With r²SCAN, we obtain for Cu substituting for Fe in cubic BaFeO3 [Pm-3m] (1 in 7) (remark: doubtful: the cells may differ in a second way, such as a distortion that only some of them made, so their differences needn't come from the stated change) an average DOS within approximately ±0.4 eV of the Fermi level of 0.123 states/eV per atom, a degree of spin polarisation around EF of 50.03 % and a maximum local spin moment of 2.983 Bohr magnetons.

With HSE, we obtain for tetragonal intermetallic Ti3Fe2Pd [P4/mmm] a calculated VBM–CBM gap of 0.00 eV.

With GGA-PBEsol, we obtain for cobalt-site nickel in monoclinic iron cobalt phosphide (Fe3CoP4) [Pm] (1-in-4 replacement) (remark: doubtful: the average over energy may be far from the value at the Fermi level itself, and can even change the other way) a degree of spin polarisation around EF of -9.33 %.

With WC, we obtain for an ultrathin sheet of PtTeCl2 a valence band maximum below the vacuum level of 6.70 eV.

Calculations on Se substituting for Ta in wolframite-type ScTaO4 [P2/c] (1 in 4) with r²SCAN yield a substitution energy of 10.21 eV.

Calculations on an ultrathin sheet of monoclinic Mo2SSeTe2 [Cm] (2L) with HSE06+D3 yield a calculated VBM–CBM gap of 1.58 eV.

With GGA-PBEsol, we obtain for tetragonal intermetallic Mg2ScZn [P4mm] a softest optical mode frequency at q = 0 (negative if unstable) of 137.1 1/cm.

Calculations on the (101) facet of tetragonal tungsten germanide (WGe2) [I4/mmm] (9.2 Å thick film) with HSE (remark: doubtful: it includes the strain energy of another functional's geometry) yield a surface energy γ of 1.74 J/m².

Calculations on the (11-20) facet of rhombohedral Ge2HfTiO6 [R3m] (5.6 Å thick film) with MACE-MPA-0 (machine-learned potential) yield a surface energy γ of 0.41 J/m².

With GGA-PBEsol, we obtain for tetragonal intermetallic Sr2Cu [I4/mcm] (remark: without LO-TO splitting) a maximum zone-center phonon frequency (no LO-TO splitting) of 128 1/cm.

With HISS, we obtain for the (110) facet of tetragonal titanium molybdenum antimonide (Ti2MoSb) [P4/mmm] (7.2 Å thick film) an average DOS within approximately ±0.2 eV of the Fermi level of 0.478 states/eV per atom.

Calculations on a neutral sulfur vacancy (site 5 of 6) in monoclinic cadmium zinc sulfide (CdZn5S6) [Cm] (24-atom supercell, referenced to the pure elements) with vdW-DF-C09 (remark: doubtful: it includes the strain energy of another functional's geometry) yield a formation energy of 3.44 eV.

With r2SCAN+D3(BJ)-ATM, we obtain for the (001) facet of orthorhombic titanium molybdenum silicide (TiMoSi) [Pnma] (12.0 Å thick film) (remark: doubtful: it includes the strain energy of another functional's geometry) a surface energy γ of 2.81 J/m².

With r²SCAN, we obtain for P substituting for Cu in Cu3AsS4 [P-43m] (1 in 12) a substitution energy of 1.26 eV.

With HSE12, we obtain for monoclinic CsC2N5 [C2/c] a calculated direct band gap of 5.982 eV.

With r²SCAN, we obtain for the (110) facet of tetragonal intermetallic ZnAl3 [P4/mmm] (10.0 Å thick film) a mean nearest-neighbour distance of 2.755 angstrom, a separation of the film's two opposite outermost atomic planes of 8.133 angstrom and a minimum distance between any two atoms of 2.705 angstrom.